Calculations on a defect pair of S replacing O and Zr replacing Hf (SO–ZrHf) in monoclinic hafnia in P2<sub>1</sub>/c, No. 14 (charge 0, on the O site with 3 Hf at 2.04 to 2.14 Å, atom: S with 4 Hf at 2.37 to 3.18 Å, 1 Zr at 2.55 Å and 8 O at 2.68 to 3.00 Å, part of the defect) with PBEsol ΔSCF on r²SCAN geometries (remark: such values missed their lab check, which had only other elements) yield a S 2p core-level shift with respect to S_O in the 0 charge state of 0.00 eV.